Calculated properties

amorphous phase of InGaZnO4 (270 K/ps quench), O atom (bonded to 1 In, 1 Ga and 2 Zn; 2.76 Å from the defect) at an O vacancy holding one H (charge -1; as H on metal; the missing O was bonded to 1 In, 1 Ga and 2 Zn; nearest metals Ga at 1.9 Å, Zn at 2.1 Å, In at 2.3 Å, Ga at 2.4 Å and Zn at 2.5 Å) by HSE06 on r2SCAN geometries (remark: such values missed their lab check; a learned potential made the glass; metals trap two of the electrons, and in HSE06 such forms are almost never as stable as charge +1; the sign means little, as η is near 1) -> ¹⁷O quadrupolar coupling constant C_Q -3.46 MHz